Calculated properties

bare Ru(0001), C atom (bonded to 2 H, C and Ru) of intact adsorbed RuCpEt(CO)2, coverage 0.99 per nm² by PBEsol ΔSCF on r2SCAN+rVV10 geometries (remark: its lab check passed, but had no case like this; at best metastable, as a reacted form is lower) → core-level C 1s binding energy (from the Fermi level, calibrated to one measured line) 283.60 eV
clean Mo(110) surface, C atom (bonded to 2 H and 2 C; one of 2 alike) of intact adsorbed (benzene)(1,3-cyclohexadiene)ruthenium, at a coverage of 0.89/nm² by RPBE ΔSCF on r2SCAN+rVV10 geometries (remark: its lab check passed, but had no case like this; partly dissociated, with a bond stretched by over 18%; the hole is probably overscreened in this small cell; a charge-transfer final state, so the main line may lie higher) → core-level C 1s binding energy (from the Fermi level, calibrated to one measured line) 285.50 eV
α-cristobalite SiO2(101) with 4.9 single silanols per nm², C atom (in C6H14NSi; bonded to 3 H and Si; one of 2 alike) of the adsorbed product of the step O-H* + SiMe3(NC4H8) → O-SiMe2(NC4H8)* + CH4, coverage 0.61 per nm² by PBEsol ΔSCF on r2SCAN+rVV10 geometries (remark: its lab check passed, but had no case like this; the product may have lower forms) → core-level C 1s binding energy (from the vacuum level of the adsorbate-free surface, calibrated to one measured line) 289.94 eV
clean Rh(111) surface, C atom (bonded to 3 H and C) of intact adsorbed acetic acid, at a coverage of 1.01/nm² by r2SCAN ΔSCF on r2SCAN+rVV10 geometries (remark: the hole is probably overscreened in this small cell; a charge-transfer final state, so the main line may lie higher) → core-level C 1s binding energy (from the Fermi level, calibrated to one measured line) 285.93 eV
H/Si(111) (1 ML, one H on each top Si), C atom (in C5H9O2; bonded to 3 H and C; one of 2 alike) of reacted acetylacetone (enol) (turned into C5H9O2 (with H from the slab, on Si)), at a coverage of 0.87/nm² by PBEsol ΔSCF on r2SCAN+rVV10 geometries (remark: other products may be lower) → core-level C 1s binding energy (from the vacuum level of the adsorbate-free surface, calibrated to one measured line) 289.36 eV
clean RuAl(110) surface, C atom (bonded to 3 H and In, and to Ru of the surface; one of 2 alike) of intact adsorbed InMe3, at a coverage of 1.00/nm² by PBEsol ΔSCF on r2SCAN+rVV10 geometries (remark: its lab check passed, but had no case like this; at best metastable, as a reacted form is lower) → core-level C 1s binding energy (from the Fermi level, calibrated to one measured line) 283.47 eV
clean Cu(111) surface, C atom (in C5H5Ru; bonded to H, 2 C and Ru; one of 5 alike) of the adsorbed product of the step RuCp2 → Ru(C5H5)* + C5H5*, at a coverage of 1.14/nm² by r2SCAN ΔSCF on r2SCAN+rVV10 geometries (remark: its lab check passed, but had no case like this; the product may have lower forms) → core-level C 1s binding energy (from the Fermi level, calibrated to one measured line) 284.58 eV
clean TiN(100) surface, C atom (bonded to O, and to Ti of the surface) of intact adsorbed CO, at a coverage of 0.86/nm² by PBEsol ΔSCF on r2SCAN+rVV10 geometries (remark: its lab check passed, but had no case like this) → core-level C 1s binding energy (from the Fermi level, calibrated to one measured line) 285.77 eV
Ir(111)-(2×2) with 0.25 ML of O in fcc sites, C atom (bonded to 3 H and N; C-N 1.35 Å; one of 2 alike) of intact adsorbed ZrCp(NMe2)3, at a coverage of 0.98/nm² by PBEsol ΔSCF on r2SCAN+rVV10 geometries (remark: its lab check passed, but had no case like this) → core-level C 1s binding energy (from the Fermi level, calibrated to one measured line) 284.72 eV
bare, unpassivated (001) surface of the C54 polymorph of TiSi2, C atom (bonded to H and 2 C, and to Ti of the surface; one of 2 alike) of intact adsorbed thiophene, at a coverage of 0.64/nm² by RPBE ΔSCF on r2SCAN+rVV10 geometries (remark: its lab check passed, but had no case like this; the thin slab distorts; the surface is metastable, as it has a lower form) → core-level C 1s binding energy (from the Fermi level, calibrated to one measured line) 284.27 eV
4H-SiC(0001) surface with one OH bonded to each topmost Si atom, C atom (bonded to 2 H, C and Al; one of 3 alike) of intact adsorbed AlEt3, at a coverage of 1.02/nm² by HSE06 ΔSCF on r2SCAN+rVV10 geometries (remark: its lab check passed, but had no case like this; an idealized termination) → core-level C 1s binding energy (from the vacuum level of the adsorbate-free surface, calibrated to one measured line) 287.61 eV, core-level C 1s binding-energy shift (relative to the substrate's own line) -0.24 eV
(0001)-oriented β-Si3N4 with surface concentrations of 6.0 × 10¹⁴ NH2/cm² and 6.0 × 10¹⁴ NH/cm², C atom (bonded to 2 H, C and Zn; one of 2 alike) of intact adsorbed ZnEt2, at a coverage of 0.67/nm² by PBEsol ΔSCF on r2SCAN+rVV10 geometries (remark: its lab check passed, but had no case like this) → core-level C 1s binding energy (from the vacuum level of the adsorbate-free surface, calibrated to one measured line) 287.37 eV